Experimentally, NiS2 (Pa-3) has a formation enthalpy of -130 kJ/mol, or -0.46 eV/atom. PET-OMat-S (machine-learned potential) predicts that orthorhombic NiS2 in Pnnm, No. 58 has a formation energy per atom of -0.3 eV per atom.
MACE-MPA-0 (machine-learned potential) gives trigonal Pd2ZrLuSb2 in P-3m1, No. 164 an elastic tensor component C44 of 35.09 GPa, a VRH Poisson's ratio of 0.342, a longitudinal sound velocity vl (polycrystalline) of 3.467 km/s, a polycrystalline shear wave velocity of 1.699 km/s and a ΘD (elastic) of 207.0 K.
optB88-vdW predicts that cubic RhBa2 in Fm-3m, No. 225 has a density of states N(E) averaged over approximately EF ± 0.2 eV of 0.736 states/eV per atom and an avg. Fermi velocity vF of 4.600 10⁵ m/s.
SCAN gives cubic Au5Sc in F-43m, No. 216 a formation energy per atom of -0.4 eV per atom.
PBEsol+D3(BJ) gives monoclinic In6Te5S in Cm, No. 8 (remark: doubtful) a CBM effective mass of 0.06 mₑ.
PET-OMAD-S (machine-learned potential) gives tetragonal Al3Pd2Nb in P4/mmm, No. 123 an elastic tensor component C44 of 93.78 GPa, a VRH Poisson's ratio of 0.345, a longitudinal sound velocity vl (polycrystalline) of 5.529 km/s, a polycrystalline shear wave velocity of 2.687 km/s and a ΘD (elastic) of 365.6 K.
DFT-r2SCAN predicts that tetragonal GaTaP in P4/nmm, No. 129 has a crystallographic density Dx of 9.839 g/cm³, an average distance from each atom to its closest neighbor of 2.551 Å, a unit cell dimension a of 3.464 Å, a lattice parameter c of 7.923 Å and a mean distance d_avg of the 8 nearest atoms from the Ga site of 2.627 Å.
HSEsol predicts that monoclinic Ta2Mg2O7 in C2/m, No. 12 has a min. optical phonon freq. at Γ (imag. as negative) of 25.14 cm⁻¹.
DFT-r2SCAN predicts that monoclinic RbHBrI in Pm, No. 6 (lattice parameters set to CsHBrI values) (remark: without LO-TO splitting) has a highest-frequency Γ mode without LO–TO splitting of 1104 cm⁻¹.
DFT-PBEsol predicts that tetragonal FeBa2O2F2 in I4/mmm, No. 139 (lattice parameters set to Sr2FeO2F2 values) has a min. optical phonon freq. at Γ (imag. as negative) of 105.5 cm⁻¹.
DFT-HSE06 predicts that tetragonal ordered In0.2Ga0.4Al0.4P in I-4m2, No. 119 has a calculated lowest direct band-gap energy E_dir of 2.120 eV.
DFT-PBEsol gives Ti2Mo2Rh in I4/mmm a formation energy per atom of -0.5 eV per atom.